DFT results

| Formula | Symmetry | System | Functional | Result |
|---|---|---|---|---|
| GeScGaSe4 | I-4m2 | - | DFT-PBEsol | N(E) within ~0.2 eV of EF 0.285 states/eV per atom |
| tetragonal Nb2S5 | I4/mmm, no. 139 | - | PW91 | N(E) within ~0.2 eV of EF 0.462 states/eV per atom |
| Sr2CuO3 | Immm | -1.6% biaxial strain in the (001) plane | DFT-PBE | N(E) within ~0.2 eV of EF 0.127 states/eV per atom; energy relative to the unstrained structure 4.475 meV per atom; ⟨σ∥⟩ (tension positive) -2.917 GPa |
| rhombohedral PbGeMo2Te6 | R3, no. 146 | +3% isotropic strain within the (0001) plane | r²SCAN+rVV10 | N(E) within ~0.2 eV of EF 0.336 states/eV per atom; DOS spin polarization near EF 72.73 %; largest local magnetic moment (spin contribution) 2.322 μ_B |
| tetragonal NaW7 | P-4m2, no. 115 | -1.5% isotropic strain within the (110) plane | DFT-PBE | N(E) within ~0.2 eV of EF 0.649 states/eV per atom; energy relative to the unstrained structure 6.733 meV per atom; ⟨σ∥⟩ (tension positive) -4.337 GPa |
| hexagonal CdIn2SnO6 | P-6m2, no. 187 | - | DFT-PBEsol | N(E) within ~0.2 eV of EF 0.099 states/eV per atom |
| β-dichromium nitride | P-31m, no. 162 | -0.75% isotropic strain within the (0001) plane | PW91 | N(E) within ~0.2 eV of EF 1.048 states/eV per atom |
| orthorhombic ordered Zr0.5Ti0.5Si | Pmmm, no. 47 | under 8 GPa pressure | LDA (VWN) | N(E) within ~0.2 eV of EF 0.496 states/eV per atom; mean magnitude of the group velocity on the Fermi surface 4.978 10⁵ m/s |
| tetragonal Fe5Co2PtNi2 | P4/mmm, no. 123 | - | DFT-PBE | N(E) within ~0.2 eV of EF 1.090 states/eV per atom; DOS spin polarization near EF -72.39 %; largest local magnetic moment (spin contribution) 2.880 μ_B |
| tetragonal BaMgBiCl | P4/nmm, no. 129 | - | DFT-PBEsol | N(E) within ~0.2 eV of EF 0.276 states/eV per atom |
| rhombohedral AlSb (aluminum antimonide) | R-3m, no. 166 | under 4 GPa pressure | DFT-r2SCAN | N(E) within ~0.2 eV of EF 0.477 states/eV per atom; mean magnitude of the group velocity on the Fermi surface 14.90 10⁵ m/s |
| rhombohedral ordered W0.75Mo0.25 | R-3m, no. 166 | - | optB88-vdW | N(E) within ~0.2 eV of EF 0.510 states/eV per atom; mean magnitude of the group velocity on the Fermi surface 7.702 10⁵ m/s |